Ba₂PdAu₂ intermetallic (C2/m) / r²SCAN / states at the Fermi level per eV per atom of its element (Ba 5d): 0.55 / states at the Fermi level per eV per atom of its element (Pd 4d): 0.16 / states at the Fermi level per eV per atom of its element (Au 5d): 0.051
Fe₂RhPt intermetallic (Pmmm) / r²SCAN / states at the Fermi level per eV per atom of its element (Fe 3d): 0.60 / states at the Fermi level per eV per atom of its element (Rh 4d): 0.39 / states at the Fermi level per eV per atom of its element (Pt 5d): 0.25
Mg₄RhPtIn₂ intermetallic (P6̄m2) / r²SCAN / states at the Fermi level per eV per atom of its element (Rh 4d): 0.53 / states at the Fermi level per eV per atom of its element (Pt 5d): 0.21 / states at the Fermi level per eV per atom of its element (In 5s): 0.069 / states at the Fermi level per eV per atom of its element (In 5p): 0.78
SrMg₄Au intermetallic (Pmma) / r²SCAN / states at the Fermi level per eV per atom of its element (Sr 4d): 0.86 / states at the Fermi level per eV per atom of its element (Au 5d): 0.038
La₂RhGa₂ intermetallic (C2/m) / r²SCAN / states at the Fermi level per eV per atom of its element (La 5d): 0.74 / states at the Fermi level per eV per atom of its element (La 4f): 0.10 / states at the Fermi level per eV per atom of its element (Rh 4d): 0.40 / states at the Fermi level per eV per atom of its element (Ga 4s): 0.039 / states at the Fermi level per eV per atom of its element (Ga 4p): 0.60
barium magnesium gallium germanide (BaMg₂GaGe) (I4mm) / r²SCAN / states at the Fermi level per eV per atom of its element (Ba 5d): 0.34 / states at the Fermi level per eV per atom of its element (Ga 4s): 0.018 / states at the Fermi level per eV per atom of its element (Ga 4p): 0.69 / states at the Fermi level per eV per atom of its element (Ge 4s): 0.018 / states at the Fermi level per eV per atom of its element (Ge 4p): 0.25
BaSrZn₂Ga₂ intermetallic (P3̄m1) / r²SCAN / states at the Fermi level per eV per atom of its element (Ba 5d): 0.40 / states at the Fermi level per eV per atom of its element (Sr 4d): 0.35 / states at the Fermi level per eV per atom of its element (Zn 3d): 0.011 / states at the Fermi level per eV per atom of its element (Ga 4s): 0.017 / states at the Fermi level per eV per atom of its element (Ga 4p): 0.85
hexagonal Lu₂Fe₁₇ / r²SCAN / states at the Fermi level per eV per atom of its element (Lu 5d): 0.45 / states at the Fermi level per eV per atom of its element (Lu 4f): 0.005 / states at the Fermi level per eV per atom of its element (Fe 3d): 0.44
zirconium titanium antimonide (ZrTi₃Sb₄) (R3) / r²SCAN / states at the Fermi level per eV per atom of its element (Zr 4d): 0.56 / states at the Fermi level per eV per atom of its element (Ti 3d): 0.96 / states at the Fermi level per eV per atom of its element (Sb 5s): 0.012 / states at the Fermi level per eV per atom of its element (Sb 5p): 0.11
Ba₂Pt₄Ga₃Bi intermetallic (P4̄m2) / r²SCAN / states at the Fermi level per eV per atom of its element (Ba 5d): 0.34 / states at the Fermi level per eV per atom of its element (Pt 5d): 0.25 / states at the Fermi level per eV per atom of its element (Ga 4s): 0.085 / states at the Fermi level per eV per atom of its element (Ga 4p): 0.39 / states at the Fermi level per eV per atom of its element (Bi 6s): 0.028 / states at the Fermi level per eV per atom of its element (Bi 6p): 0.46
calcium chromium arsenide (CaCrAs₂) (R3̄m) / r²SCAN / states at the Fermi level per eV per atom of its element (Ca 3d): 0.16 / states at the Fermi level per eV per atom of its element (Cr 3d): 0.40 / states at the Fermi level per eV per atom of its element (As 4s): 0.006 / states at the Fermi level per eV per atom of its element (As 4p): 0.47
KCeThTe6 (Amm2) / r2SCAN+rVV10 / states at the Fermi level per eV per atom of its element (Ce 5d): 0.058 / states at the Fermi level per eV per atom of its element (Ce 4f): 2.41 / states at the Fermi level per eV per atom of its element (Th 6d): 0.022 / states at the Fermi level per eV per atom of its element (Th 5f): 0.032 / states at the Fermi level per eV per atom of its element (Te 5s): 0.010 / states at the Fermi level per eV per atom of its element (Te 5p): 0.17
manganese iron ruthenium nitride (Mn₂FeRuN₄) (P1) / r²SCAN / states at the Fermi level per eV per atom of its element (Mn 3d): 0.50 / states at the Fermi level per eV per atom of its element (Fe 3d): 0.85 / states at the Fermi level per eV per atom of its element (Ru 4d): 0.75 / states at the Fermi level per eV per atom of its element (N 2p): 0.19
Sr2Zn3Sn5 (Ibam) / r²SCAN / states at the Fermi level per eV per atom of its element (Sr 4d): 0.17 / states at the Fermi level per eV per atom of its element (Zn 3d): 0.008 / states at the Fermi level per eV per atom of its element (Sn 5s): 0.064 / states at the Fermi level per eV per atom of its element (Sn 5p): 0.31
hafnium zirconium carbide (Hf₂ZrC₃) (Pnma) / r²SCAN / states at the Fermi level per eV per atom of its element (Hf 5d): 0.071 / states at the Fermi level per eV per atom of its element (Zr 4d): 0.085 / states at the Fermi level per eV per atom of its element (C 2p): 0.15
lanthanum iron carbide (La₃FeC₃) (Cmcm) / r²SCAN / states at the Fermi level per eV per atom of its element (La 5d): 0.39 / states at the Fermi level per eV per atom of its element (La 4f): 0.055 / states at the Fermi level per eV per atom of its element (Fe 3d): 0.37 / states at the Fermi level per eV per atom of its element (C 2p): 0.16